{"compound": "Y2AuAl2", "space_group": "P4/mbm", "method": "r2SCAN meta-GGA", "nearest neighbours (Al–Al) [Å]": 2.63, "nearest neighbours (Au–Al) [Å]": 2.67, "nearest neighbours (Y–Al) [Å]": 3.01}
{"compound": "PbZrBr6", "space_group": "C2/m", "method": "r2SCAN+rVV10 shifted to the HSE06 gap", "refractive index at 589 nm (along b)": 2.16, "refractive index at 589 nm (at 24° from c)": 2.32, "refractive index at 589 nm (at 41° from a)": 2.41}
{"compound": "Fe7Ni5", "space_group": "#65", "method": "r2SCAN meta-GGA", "shear modulus [GPa]": 63.3, "Young's modulus [GPa]": 171, "Poisson ratio": 0.35, "density [g/cm³]": 8.29, "hydrostatic bulk modulus [GPa]": 185, "universal anisotropy index": 3.4}
{"compound": "MnVI6", "space_group": "C2/m", "method": "r2SCAN+U+rVV10", "quadrupole coupling size (V) [MHz]": 8.02, "highest NQR line (V) [MHz]": 1.65}